crystal; symmetry; case; method; remark; distance from Sr to Ge (the 3 nearest Ge among the neighbors of Sr and of its starting site) [Å]; distance from Sr to Ge (the 4th nearest Ge among the neighbors of Sr and of its starting site) [Å]; distance from Sr to Ge (the 5th nearest Ge among the neighbors of Sr and of its starting site) [Å]
diamond-cubic Ge; Fd-3m; Sr on Ge's site, charge -2, Sr relaxed off the site, like an interstitial beside a vacancy; HSE06; "its small supercell probably lowers the symmetry; from a small supercell, whose images affect the defect strongly"; 2.92; 2.97; 3.26